[RPBE on r2SCAN+rVV10 geometries] lone antimony adatom on suspended monolayer 1H-WS₂ with a tungsten monovacancy (remark: not checked against measurements; a trap on the path costs more to leave; assumes that the spin changes freely; leaving the opening costs more): barrier to cross the sheet from its landing position = 1.48 eV
[optB86b-vdW] a parallel bilayer of WSe2 in AbA BcB stacking, at -1% biaxial strain, sites lettered from the bottom, anions in capitals (remark: not checked against measurements; sensitive to the choice of valence shells): interlayer spacing d (between the facing atomic planes) = 3.215 Å
[transition-state theory on HSE06-D3(BJ)//r2SCAN+rVV10] Si₀.₅Ge₀.₅(100)-(2×1):H (1 H per dimer atom), reaction Ge-H* + Si2H6 → Ge-SiH3* + SiH4, 10 Pa gas pressure, 1.22 nm² cell (remark: r2SCAN+rVV10 missed its lab check on sticking probabilities; one random arrangement of the alloy; with estimated vibrations): log10 of net reaction events per site per second at 150 °C, disregarding competing reactions = -18.6, log10 of net reaction events per site per second at 250 °C, disregarding competing reactions = -14.8, log10 of net reaction events per site per second at 350 °C, disregarding competing reactions = -12.2, log10 of net reaction events per site per second at 450 °C, disregarding competing reactions = -10.3
[r²SCAN] 4H-silicon carbide in P6₃mc, O substituting for C complexed with P substituting for Si (O_C–P_Si), 4H polytype, charge +1, Cs symmetry, atom: the defect's O, with 3 Si as neighbours: largest principal self-force constant with all other atoms frozen = 17.7 eV/Å², on-site force constant along the intermediate principal axis (all other atoms fixed) = 16.7 eV/Å², self-force constant along the softest principal axis with the rest of the lattice frozen = 11.1 eV/Å²
[RPBE ΔSCF on r2SCAN+rVV10 geometries] uncovered (111) face of CoSi₂ with a terminal silicon–cobalt–silicon trilayer, C atom (bonded to 2 H, N and C; one of 2 alike) of intact adsorbed HNEt2, 0.91 nm⁻² coverage (remark: not checked against measurements): core-level C 1s binding-energy shift (relative to C bonded to 2 H, N and C in gaseous HNEt2, after adding the adsorbate-free surface's work function) = -0.16 eV
[r2SCAN+rVV10] monolayer 1T-HfS2 (remark: a thin slab's edges, which may be those of its other face): valence band maximum relative to the vacuum level = -6.71 eV, conduction band minimum relative to the vacuum level = -5.08 eV
[binary-encounter-Bethe (BEB) theory on Hartree-Fock orbitals with an ωB97M-V threshold] gaseous FeF2(CO)3, name: tricarbonyldifluoroiron (remark: not checked against measurements; Hartree-Fock's electronic state may differ from DFT's): σ_ion (total, electron impact, 70 eV) = 11.2 Å², σ_ion (total, electron impact, 100 eV) = 12.0 Å², σ_ion (total, electron impact, 200 eV) = 11.1 Å², σ_ion (total, electron impact, 500 eV) = 7.38 Å², σ_ion (total, electron impact, 1000 eV) = 4.72 Å²
[r²SCAN] F_O in low-density a-InGaZnO₄ (5.53 g/cm³), EF at the conduction band edge, referenced to half the total energies of F₂ and O₂ (remark: a learned potential made the glass; not checked against measurements): standard deviation of the formation energy over sites, charge state +1 = 0.37 eV
[rev-vdW-DF2] H-transfer step from adsorbed CH₃C(O)CHCHCHCH to the Rh(111) surface, CH₃C(O)CHCHCHCH* → CH₂C(O)CHCHCHCH* + H* (remark: this method missed its lab check): intrinsic activation energy of the surface step, from the adsorbed reactant = 0.49 eV
[B2GP-PLYP-D3(BJ)//ωB97X-D3(BJ)] the gas-phase dissociative electron attachment e⁻ + GaMe3(NMe3) → GaMe2(NMe3) + CH3⁻ (remark: not checked against measurements): thermochemical onset at 0 K = 3.36 eV
[LAK on r2SCAN geometries] amorphous In-Ga-Zn oxide (In:Ga:Zn = 4:2:3), O atom (bonded to 2 In and 2 Zn; 2.49 Å from the defect) at an O vacancy holding one H (charge -1; as H on metal; the missing O was bonded to 3 In and 1 Zn; nearest metals In at 1.9 Å, In at 2.2 Å, In at 2.2 Å, In at 2.4 Å and Zn at 2.9 Å) (remark: such values missed their lab check; a learned potential made the glass; it may ionize in a larger cell; metals trap two of the electrons, and in HSE06 such forms are almost never as stable as charge +1; the sign means little, as η is near 1): ¹⁷O quadrupolar coupling constant C_Q = 2.71 MHz
[B2GP-PLYP-D3(BJ)//ωB97X-D3(BJ)] gaseous MoO, name: molybdenum monoxide (remark: not checked against measurements; a ground state's spin is unsure): EA (adiabatic) = 1.05 eV, anion VDE = 1.06 eV
[a mean-field microkinetic model on RPBE//rev-vdW-DF2 (worse than guessing on published processes)] thermal ALD of NiSi2 on Si-terminated NiSi2(111) from NiCl2, then SiH4, doses: 10 Pa for 2 s then 100 Pa for 10 s, with 5 s purges (remark: this model missed its lab check; growth from the precursor alone may be false; some by-products' volatility is assumed; saturation is unsure, as dense layers rebuild the surface; no growth of NiSi2; that may be false, as this functional puts deposition too far uphill): net Ni GPC at 100 °C = 0.00 atoms/nm², net Si GPC at 100 °C = 0.00 atoms/nm²
[transition-state theory on r2SCAN+rVV10] clean (110) facet of W, reaction Mo(CO)6 → Mo(CO)5* + CO* at a full inhibitor layer of thiophene (bound by thiophene → C4H4S*; 2.7 per nm²), less one molecule per cell,, 10 Pa gas pressure, 1.48 nm² cell (remark: not checked against measurements; an upper limit; with estimated vibrations): log10 of the reaction probability per surface collision at 250 °C = 0.0
[RPBE] titanium aluminide in P4/mmm, L10 structure, in tension along [001], other stresses relaxed (remark: past the first instability in r2SCAN): true stress at 20% tensile strain = 20.5 GPa, true stress at 22.5% tensile strain = 22.3 GPa, true stress at 25% tensile strain = 23.8 GPa, true stress at 27.5% tensile strain = 24.9 GPa, true stress at 30% tensile strain = 25.8 GPa, true stress at 32.5% tensile strain = 26.3 GPa
[r2SCAN+rVV10] a proton bound to O at the 180° domain wall on (100) in tetragonal PbTiO3, with a and b clamped to SrTiO3, charge +1, defect at (0, 0.5, 0.5) of the non-polar parent's cell, one defect per 65 Å² of wall: smallest H bond length, most stable domain-wall configuration = 0.97 Å, QTAIM (Bader) net charge of H at its lowest-energy position at the domain wall = 0.56 e, shortest bond distance around H in the more stable domain = 0.97 Å, QB(H), lower-energy domain = 0.53 e
[PBEsol] adsorbate-free monoclinic HfO₂(1̄11), band of the skeletal bend at Mo bonded to Cl and four O (mixed with the skeletal bend at Hf bonded to seven O; one mode per cell) at the reacting site after the step MoO2Cl2 → MoO2Cl* + Cl*, cell covering 1.3 square nanometres (remark: such values missed their lab check in r2SCAN+rVV10; the product may have lower forms): harmonic normal-mode frequency = 476 1/cm
[LDA on r2SCAN+rVV10 geometries] MFM capacitor at 0 V (ferroelectric: tetragonal P4mm PbTiO₃ (001), both electrodes: Pt (001)), 17 cation planes thick, ending in PbO, fcc Pt strained to fit the film, single domain, with Ba in place of all the outermost cations at its top interface, polarized toward the top interface (remark: the same calculation in HSE06 missed its lab check; carriers spilled into the film in r2SCAN+rVV10, so barriers and fields reflect a pinned band edge, not the interface): electron Schottky barrier height with polarization pointing away from the interface = 0.94 eV, φBn at the interface where P points from the film into the electrode = -0.20 eV, hole Schottky barrier height with polarization pointing away from the interface = 0.65 eV, hole Schottky barrier height with polarization pointing toward the interface = 1.78 eV
[RPBE ΔSCF on r2SCAN+rVV10 geometries] uncovered (111) face of iridium, C atom (bonded to 3 H and N; one of 10 alike) of intact adsorbed Ta(NMe2)5, 0.98 nm⁻² coverage (remark: not checked against measurements; partly dissociated, with a bond stretched by over 18%; the hole is probably overscreened in this small cell; a charge-transfer final state, so the main line may lie higher): C 1s binding energy plus the adsorbate-free surface's work function, minus the 1s binding energy of C bonded to 3 H and N in gas-phase Ta(NMe2)5 = 0.47 eV
[transition-state theory on rev-vdW-DF2//r2SCAN+rVV10] bare Ru(0001), reaction Ti(NMe2)4 → Ti(NMe2)3* + NMe2* (Ti(NMe2)4 = tetrakis(dimethylamido)titanium) at a full inhibitor layer of acetylacetone (enol) (bound by Hacac → C5H7O2* + ½ H2; 2.5 per nm²), 1.57 nm² cell, gas at 10 Pa (remark: not checked against measurements; from a constrained structure, not a true saddle; the inhibitors move aside, over an unknown barrier; with estimated vibrations): log10 of the rate constant from the adsorbed state in s⁻¹ at 250 °C = -14.3
[G0W0@r2SCAN + r2SCAN relaxation energies] diamond cubic Si in Fd-3m, Ta on Si's site (remark: spin-orbit coupling matters here, and is left out; less sure for a partly filled d or f shell; not converged with the cell's size; not checked against measurements): charge-state transition level (0/+) referenced to the VBM = 0.41 eV; vs measured: Si (Fd-3m): defect level above the valence band 0.58 eV (for Ta, donor)
[r²SCAN] (112̄6) twin boundary of MoP with the WC structure: min. Mo-Mo interatomic distance, d_min = 2.77 Å, minimum Mo-P internuclear distance = 2.32 Å, min. P-P interatomic distance, d_min = 2.89 Å
[a collision-limit estimate on CCSD(T)//PBE0-D3(BJ)] gas-phase reaction CH3F → CH2F + H (remark: not checked against measurements): log10 of an upper bound on the high-pressure rate constant in s⁻¹ at 200 °C = -29.5, log10 of an upper bound on the high-pressure rate constant in s⁻¹ at 300 °C = -21.3, log10 of an upper bound on the high-pressure rate constant in s⁻¹ at 400 °C = -15.5
[RPBE//r2SCAN+rVV10] HF/In₂O₃(111) (bixbyite phase, coverage 3.4 nm⁻², clean starting surface), removal of one surface atom as H2O(g), simulation cell with a 1.78 nm² cross-section parallel to the surface (remark: not checked against measurements; a rebuilt layer, which a real surface needn't reach; an upper bound): minimum removal energy over the sites sampled, any ligands coming from the surface = 0.69 eV